* tetragonal (P42/nmc) ZrO2 with Ti on 6.25% of the cation sites, stress-free, one quasi-random Zr30Ti2O64 cell: DFT-PBEsol (remark: the same calculation in r2SCAN+rVV10 missed its lab check) energy relative to the polar o-phase (Pca2_1) 18.9 meV per formula unit
* antipolar Pbca-HfO2 with 3.12% of the host cations replaced by nickel and 1.56% of the oxygen sites left vacant to compensate, stress-free, Hf31NiO63 SQS supercell, one configuration: HSE06 on r2SCAN+rVV10 geometries (remark: not checked against measurements) energy relative to the polar o-phase (Pca2_1) -5.3 meV per formula unit
* Sc/F co-substituted tetragonal ZrO2 of space group P42/nmc, with Sc on 6.25% of cation sites and F on 3.12% of anion sites, stress-free, Zr30Sc2O62F2 SQS supercell, one configuration: DFT-PBEsol (remark: the same calculation in r2SCAN+rVV10 missed its lab check) energy relative to the polar o-phase (Pca2_1) 31.6 meV per formula unit
* antipolar Pbca phase of ZrO2 with 12.5% of the cations replaced by Y, another 6.25% by Si and 3.12% of the O atoms removed for charge compensation, stress-free, Zr26Y4Si2O62 SQS supercell, one configuration: DFT-r2SCAN (remark: not checked against measurements) energy relative to the polar o-phase (Pca2_1) 8.0 meV per formula unit
* antipolar orthorhombic (Pbca) HfO2 with Gd on 6.25% of the cation sites and compensating vacancies on 1.56% of the O sites, stress-free, one quasi-random Hf30Gd2O63 cell: DFT (LDA) (remark: not checked against measurements) energy relative to the polar o-phase (Pca2_1) -10.8 meV per formula unit
* monoclinic (P21/c) Hf0.5Zr0.5O2 with Ge on 18.8% of the cation sites, stress-free, one quasi-random Hf13Zr13Ge6O64 cell: DFT-PBEsol (remark: not checked against measurements; the polar phase is strongly distorted; the monoclinic phase is strongly distorted) energy relative to the polar o-phase (Pca2_1) -43.5 meV per formula unit
* m-Hf0.5Zr0.5O2 (space group P21/c) with substitutional La at 12.5% of cation sites and F at 6.25% of anion sites, stress-free, Hf14Zr14La4O60F4 SQS supercell, one configuration: HSE06 on r2SCAN+rVV10 geometries (remark: not checked against measurements) energy relative to the polar o-phase (Pca2_1) -43.5 meV per formula unit
* tetragonal (P42/nmc) ZrO2 co-doped with La on 6.25% and Ge on 3.12% of the cation sites, with compensating vacancies on 1.56% of the O sites, stress-free, Zr29La2GeO63 SQS supercell, one configuration: HSE06 on r2SCAN+rVV10 geometries (remark: the same calculation in r2SCAN+rVV10 missed its lab check) energy relative to the polar o-phase (Pca2_1) -29.1 meV per formula unit
* tetragonal (P42/nmc) phase of Hf0.5Zr0.5O2 doped with Lu on 12.5% of cation sites, with 3.12% of the O sites vacant for charge compensation, stress-free, Hf14Zr14Lu4O62 SQS supercell, one configuration: r2SCAN+rVV10 (remark: this method missed its lab check) energy relative to the polar o-phase (Pca2_1) -8.9 meV per formula unit
* tetragonal (P42/nmc) phase of ZrO2 doped with Sm on 18.8% of cation sites, with 4.69% of the O sites vacant for charge compensation, stress-free, Zr26Sm6O61 SQS supercell, one configuration: DFT-PBEsol (remark: the same calculation in r2SCAN+rVV10 missed its lab check; the polar phase is strongly distorted; the tetragonal cell is distorted, and is tetragonal only on average; nearer to cubic than to tetragonal) energy relative to the polar o-phase (Pca2_1) -56.1 meV per formula unit
* monoclinic (P21/c) ZrO2 with Ta on 12.5% of the cation sites and compensating vacancies on 3.12% of the cation sites, stress-free, one quasi-random Zr27Ta4O64 cell: DFT (LDA) (remark: not checked against measurements) energy relative to the polar o-phase (Pca2_1) -39.3 meV per formula unit
* tetragonal ZrO2 (P42/nmc) in which yttrium takes 12.5% of the metal sites by successively filling neighboring metal planes normal to the polar phase's c axis and is compensated by vacancies at 3.12% of the oxygen positions, σ = 0, Zr28Y4O62 supercell: HSE06 on r2SCAN+rVV10 geometries (remark: the same calculation in r2SCAN+rVV10 missed its lab check; the polar phase is strongly distorted) energy relative to the polar o-phase (Pca2_1) -28.9 meV per formula unit